We ran PBE+D3(BJ) on Li6O2ClI (No. 123) and found that its enthalpy of formation is -1.91 eV atom⁻¹.
We ran PBE+D3(BJ) on P2Se3 (No. 14) and found that its enthalpy of formation is 0.07 eV atom⁻¹.
We ran GGA-PBE on a freestanding sheet of Ba2SnGeTe4 and found that its conduction-band effective mass is 0.31 m_e.
When SnMoSe4 (P-3m1) is calculated with PBE+D3(BJ), the enthalpy of formation is -0.30 eV atom⁻¹.
When Na2FeSe2O8 (No. 15) is calculated with PBE+U, the atomic volume is 14.4 Å³ per atom.
We ran MACE-MPA-0 (machine-learned potential) on NbZr2Ta5Si4 (No. 35) (remark: without LO-TO splitting) and found that its highest phonon wavenumber at q = 0 (without LO–TO splitting) is 330 cm⁻¹.
When CdHg4S5 (R3m) is calculated with revPBE (remark: doubtful: it includes the strain energy of another functional's geometry), the enthalpy of formation is -0.48 eV atom⁻¹.
We ran r²SCAN on Sn4GeS3Te2 (No. 160) and found that its atomic volume is 27.1 Å³ per atom.
When Sn2HfGeSi2N8 (No. 8) is calculated with GGA-PBEsol, the length of lattice vector a is 10.30 Å, the unit-cell edge length b is 6.069 Å, the unit-cell parameter c is 5.998 Å, the density is 7.068 g/cm³, the average nearest-neighbor distance ⟨d_NN⟩ is 1.905 Å and the lattice angle β of the conventional cell is 124.6 deg.
We ran optB88-vdW on MoSbI (P-6m2) and found that its density of states within about 0.2 eV of the Fermi energy is 1.099 states/eV per atom.
We ran PBE+D4 on CuLi2Sb (No. 225) and found that its density of states within about 0.2 eV of the Fermi energy is 0.321 states/eV per atom, its average v_F is 6.455 10⁵ m/s, its C11 is 40.33 GPa, its C12 is 57.14 GPa and its C44 is 54.73 GPa.
When Ca3SnI8 (P3m1) is calculated with HSE06@PBE, the calculated min. direct gap is 2.852 eV.